DFT results

Crystal	Case	Theory	Bader charge of C (ground state) [e]	Bader charge of C (with the core hole, counting its charge) [e]	Adsorbate's gain of Bader electrons with the core hole (which overstates the charge transfer)	Range of the initial-state C 1s shifts over the like atoms (highest less lowest) [eV]
α-quartz SiO2(0001) with 9.7 geminal silanols per nm²	C atom (bonded to 3 H and Al; one of 3 alike) of intact adsorbed AlMe3, coverage 0.70 per nm²	r2SCAN on r2SCAN+rVV10 geometries	-0.68	-1.35	0.06	0.52